DFT results

Au3 P6 Sn5 (space group I-43m), temperature: 300; Boltzmann equation in r²SCAN+rVV10; ⟨Γ/ω⟩ (phonon BTE, r2SCAN, 300 K): 10.93 %